DFT results

Compound; Space group; Functional; Remark; Average electron effective mass [mₑ]
TlCu3O2; P-3m1; r²SCAN; doubtful: it relaxed to a cell whose proportions differ from the given one's by over 8%; 0.47
Mo2Se3Te; P-6m2; SCAN+rVV10; doubtful; 0.69
CsSrP; P4/nmm; PBEsol; -; 0.25
B3PAsSb; P3m1; r²SCAN; -; 0.30
yttrium pyrosilicate; Fd-3m; PBEsol; -; 1.21
Ba2CdF6; P-3m1; PBEsol; -; 0.52
aluminum monoxycarbide; P-4m2; PBEsol; -; 0.26
Cd6HfO8; Fm-3m; HSE06; -; 0.22
KHg2AlS4; I222; EV93; -; 0.33
Mg2PbHg3Se3Te3; Cm; TASK; -; 0.12
CdHe2SnF6; Fm-3m; EV93; -; 0.50
MgCd3SeS3; Amm2; GLLB-SC; -; 0.18
NaAuCdSiS2Se2; P1; TASK; -; 0.35
Mg2CdZnO4; I-42m; rev-vdW-DF2; -; 0.24
SnSi5C6; P3m1; rev-vdW-DF2; -; 0.46
SrGeTe2; R-3m; LDA; -; 0.18
K2BaO2; P-3m1; r²SCAN; -; 0.44
Cd2Zn3S3Te2; Cm; r²SCAN; -; 0.14
Rb2NaLuF6; I4/m; PBEsol; -; 0.49
KRbGeAs2; Ima2; r²SCAN; -; 1.08
Al6As5Sb; Pmm2; PBEsol; -; 0.25
InGa6P7; I-4m2; r²SCAN; -; 0.32
Cs2MgI2Cl2; I4/mmm; r²SCAN; -; 0.42
Rb2AsOF5; I4mm; SCAN; -; 0.81
Ga2CS; I-42d; OFR2; -; 0.35
Cd2BeS2Te; I-4m2; r²SCAN; -; 0.17
MgBeZnTe3; P3m1; HSE12s; doubtful; 0.40
Zn2Ge2P3Bi; C2; HSE06; -; 0.10
Ba4As9P3; P1; LDA; -; 0.63
Cs5AgBr4; I4/mmm; PBEsol+D3(BJ); -; 0.38
La2GaSbTe6; Cm; LDA; doubtful: the gap is so narrow that the bands may be inverted; 0.48
Na2PbGeSe4; Cm; PBEsol; -; 0.31